DFT results

| Crystal | System | Theory | Remark | ΔE of the conversion reaction [eV] |
|---|---|---|---|---|
| bare anatase TiO2(101) | reaction Ti* + 2 BBr3(g) → [2 B in Ti's place, with 2 Br adsorbed]* + TiBr4(g) at a top Ti atom (originally bonded to 5 O), lateral cell area of 1.55 nm² | rev-vdW-DF2//r²SCAN+rVV10 | not checked against measurements | -3.06 |